DFT results

compound; case; functional; remark; energy relative to the polar phase [meV per 10-atom cell]
a CuInP2S6-type monolayer of CuInP2S6; at +1% biaxial strain, in a form with the mobile ion in the middle plane, moved towards the phosphorus, on the polar form's lattice; r2SCAN; not checked against measurements; 317.00